Calculated properties

NaAgSc2Te2Se2 (P4/mmm) | r²SCAN | volume per atom: 24.0 A^3/atom
rhombohedral CrCl3 (R-3), sheet, 2 layers | r2SCAN+rVV10 | IP: 7.37 eV
CdSnAs2 (R-3m), (11-20) surface, 7.9 Å film | GGA-PBEsol | work function Φ: 4.69 eV
NiPtCoRu (#99) | r²SCAN | D(E) averaged from about 0.4 eV below to about 0.4 eV above E$_F$: 1.088 states/eV per atom | spin polarization P close to the Fermi level: -11.98 % | maximum spin magnetic moment on a single atom: 1.825 μ_B
face-centered cubic Ru (111), film thickness 11.0 Å | WC (remark: doubtful: it includes the strain energy of another functional's geometry) | surface energy γ: 2.67 J/m^2
ZrTiSi2 (Pmc21), (010) surface, 10.3 Å film | GGA-PBEsol | work function Φ: 3.80 eV
TaMoCo6 (P4/mmm) | rSCAN (remark: doubtful) | D(E) averaged from about 0.4 eV below to about 0.4 eV above E$_F$: 0.579 states/eV per atom | spin polarization P close to the Fermi level: -37.20 % | maximum spin magnetic moment on a single atom: 0.677 μ_B
Pb$_2$AlCo$_2$ (10-10) (#164), film thickness 3.5 Å | RPBE (remark: doubtful: it includes the strain energy of another functional's geometry) | surface energy γ: 1.16 J/m^2
ordered InSe$_{0.5}$S$_{0.5}$ (#156), nanosheet, 2-layer-thick film | PET-MAD-S 1.6+D3(BJ) (machine-learned potential) | cleavage energy: 0.30 J/m^2
WZ AlAs (10-10), film thickness 6.9 Å | GGA-PBEsol | surface energy γ: 0.70 J/m^2
NiRb$_2$F$_6$ (110) (#225), film thickness 8.9 Å | GGA-PBEsol | IP: 7.71 eV
TiAgGe, (10-10)-oriented film, slab thickness of about 12 Å, indexed in the ordered cell, Ag atoms nearest the surface replaced with Tl | r²SCAN | D(E) averaged from about 0.2 eV below to about 0.2 eV above E$_F$: 0.533 states/eV per atom | spin polarization P close to the Fermi level: 50.98 % | maximum spin magnetic moment on a single atom: 0.864 μ_B
HfSn2Se6 (C2/m) | HSE06@PBE | calculated band-gap energy: 0.68 eV
TiCrN2 (P4/mmm), (110) surface, 8.3 Å film | GGA-PBEsol | D(E) averaged from about 0.2 eV below to about 0.2 eV above E$_F$: 0.457 states/eV per atom | spin polarization P close to the Fermi level: 30.60 % | maximum spin magnetic moment on a single atom: 2.183 μ_B
SnZrS$_4$ (110) (#74), film thickness 10.2 Å | GGA-PBEsol (remark: doubtful: it includes the strain energy of another functional's geometry) | surface energy γ: 0.45 J/m^2
ordered MgSn$_{0.5}$Ge$_{0.5}$O$_3$ (#146), neutral Ge on the Mg site (site 1 of 2), vs. pure elements, 40 atoms/cell | MACE-MPA-0 (machine-learned potential) | defect formation enthalpy ΔH$_f$: 4.07 eV